With r²SCAN+D3(BJ), we obtain for monoclinic BiSbSeTe2 (Cm) (uniaxial [100] strain of -1.6%) a ΔE vs. the undeformed cell of 0.687 meV atom⁻¹ and a stress along the uniaxial loading direction (positive for tension) of -0.413 GPa. With rev-vdW-DF2, we obtain for hexagonal MoWS2Se2 (P-6m2) (+1% isotropic strain within the (0001) plane) a ΔE vs. the undeformed cell of 2.982 meV atom⁻¹ and a mean in-plane normal stress in the tension-positive convention of 2.396 GPa. Calculations on InGaP2 (P3m1) (-0.75% biaxial strain in the (10-10) plane) with MACE-MPA-0 (machine-learned potential) yield a ΔE vs. the undeformed cell of 1.093 meV atom⁻¹ and a mean in-plane normal stress in the tension-positive convention of -0.992 GPa. Calculations on trigonal Be2CaAs2 (P-3m1) (uniaxial [0001] strain of -1%) with r2SCAN meta-GGA yield a ΔE vs. the undeformed cell of 0.823 meV atom⁻¹ and a stress along the uniaxial loading direction (positive for tension) of -1.445 GPa. Calculations on tetragonal TiZrBa2O6 (P4/mmm) (uniaxial [110] strain of -0.8%) with SevenNet-l3i5 (machine-learned potential) yield a ΔE vs. the undeformed cell of 0.668 meV atom⁻¹ and a stress along the uniaxial loading direction (positive for tension) of -1.871 GPa. Calculations on rhombohedral Pt3Mg2O8 (R-3m) (+3% isotropic strain within the (10-10) plane) with DFT (PBEsol) yield a ΔE vs. the undeformed cell of 15.04 meV atom⁻¹ and a mean in-plane normal stress in the tension-positive convention of 6.932 GPa. With rigid-ion Morse (force field), we obtain for GeSi2O6 (C222) (+2% uniaxial strain along [010]) a ΔE vs. the undeformed cell of 1.984 meV atom⁻¹ and a stress along the uniaxial loading direction (positive for tension) of 2.171 GPa. Calculations on monoclinic W4Nb3 (Cm) (+1.5% [010]/[001] shear strain) with DFT (PBE) yield a ΔE vs. the undeformed cell of 1.288 meV atom⁻¹ and a stress in shear of 1.623 GPa.